Simulation summary

Crystal & Symmetry & Case & Method & Remark & Result \\
\hline
LaYRuCu & F$\bar{4}$3m & - & DFT-r2SCAN & - & volume 21.6 Å³/atom \\
NbCoNiAl & F-43m & - & DFT-HSE06 & - & density of states within about 0.4 eV of the Fermi level 0.427 states/eV per atom; spin polarisation near the Fermi level -5.43 %; largest spin moment on one atom 1.766 μB \\
Zn$_2$In$_3$MnS$_8$ & R$\bar{3}$m & - & DFT-HSE06 & - & net magnetic moment 0.29 μB/atom \\
Mg$_2$Rh$_6$C(111) surface & Fm$\bar{3}$m & d$_{slab}$ = 9.0 Å & DFT-HSE06 & - & computed band gap 0.00 eV \\
ZrIrAlGa & Cmc21 & - & DFT-r2SCAN & - & mean distance from Al to its 12 nearest neighbours 2.889 Å \\
Ni2Sn3 & R-3c & - & DFT (LDA) & doubtful: the cell is unstable against strain in DFT & elastic constant C44 57.06 GPa; Poisson's ratio (Hill average) 0.426 \\
VRuO$_3$(010) surface & P$\bar{1}$ & d$_{slab}$ = 8.5 Å & DFT-PBEsol & - & density of states within about 0.2 eV of the Fermi level 0.418 states/eV per atom; spin polarisation near the Fermi level 38.43 %; largest spin moment on one atom 0.316 μB \\
SrCeN$_2$ & R$\bar{3}$m & H$_{i}^{×}$, cell size N$_{atoms}$ = 28 & DFT-PBEsol & - & largest shift of a host atom 0.166 Å \\